Simulation summary

RhSeBr (space group No. 11) by r2SCAN+rVV10 -> V/N 22.5 Å^3/atom
Ba2InSn2 (space group No. 12) by DFT (r2SCAN) -> ε2 at 3 eV excluding the intraband (Drude) term 16, ε2 at 5 eV excluding the intraband (Drude) term 4.9
SrNiIn4 (space group No. 63) by DFT (r2SCAN) -> worst-axis ρ0λ 24.1 ×10⁻¹⁶ Ω m²
NaLa2AlS5 (space group No. 36) by DFT (r2SCAN) -> average QTAIM charge of Na 0.85 e, average QTAIM charge of La 1.94 e, average QTAIM charge of Al 2.33 e, average QTAIM charge of S -1.41 e
La5NiGa2 (space group No. 55) by DFT (r2SCAN) -> hyperbolic bandwidth 0.00 eV, mean interband ε″ (800–2500 nm) 46
MgGe4V8O16F8 (space group No. 1) by r2SCAN+U -> V/N 11.6 Å^3/atom
YbFeF6 (space group No. 148) by r2SCAN+U -> Fe–F nearest-neighbor distance 1.94 Å, Yb–F nearest-neighbor distance 2.14 Å
Ca3MoN4 (space group Pmn21) by hybrid DFT (HSE06) -> computed direct band gap 3.73 eV, computed SOC-corrected band gap 3.72 eV